Calculated properties

Calculations on B2 ZnLu (crystal structure from r2SCAN) with GGA-PBEsol yield a vF (Fermi-surface average) of 5.01 ×10⁵ m/s. With GGA-PBEsol, we obtain for In₄Li₅ (space group P-3m1, No. 164) (crystal structure from r2SCAN) a vF (Fermi-surface average) of 9.66 ×10⁵ m/s. With r²SCAN, we obtain for W3NiB3 (space group Cmcm) (r2SCAN structure, axes a < b < c) a vF (Fermi-surface average) of 5.28 ×10⁵ m/s. Calculations on Nb3AsTe3 (space group P63/m) (r2SCAN structure) with r2SCAN+SOC yield a vF (Fermi-surface average) of 2.71 ×10⁵ m/s.